Simulation summary

compound  symmetry  system  method  remark  result
O₆Pb₂ScTa  Amm2  indium at the lead position, 1/6 substitution  DFT (PBE)  doubtful  M_tot per cell 1 Bohr magnetons
3C-carborundum  F4̄3m  neutral carbon vacancy, 32-atom supercell  DFT (PBE)  doubtful: the moment doesn't fit the electron count, so bands are partly filled on this k-mesh  M_tot per cell 0.516 Bohr magnetons; largest local spin magnetic moment μ_spin 0.032 Bohr magnetons
silver hydrogen difluoride  R3̄m  sulfur at the fluorine position, 1/16 substitution  DFT (PBE)  -  M_tot per cell 0.998 Bohr magnetons; largest local spin magnetic moment μ_spin 0.145 Bohr magnetons
MgO₈Zn₇  P3m1  neutral zinc vacancy (site 4 of 7), 48-atom supercell  DFT (PBE)  doubtful: the moment doesn't fit the electron count, so bands are partly filled on this k-mesh  M_tot per cell 1.601 Bohr magnetons; largest local spin magnetic moment μ_spin 0.309 Bohr magnetons